Crystal  Space group  System  Method  Result
tetragonal WNb₃  P4/mmm, #123  biaxially strained by +0.8% in the (100) plane  PBE  computed band gap 0.00 eV
trigonal TiSiC₂  P3m1, #156  in the unit cell of NbSiC₂  r²SCAN  mean distance to the nearest neighbour 1.970 Å; mean distance from the Ti site to its 4 nearest neighbours 2.045 Å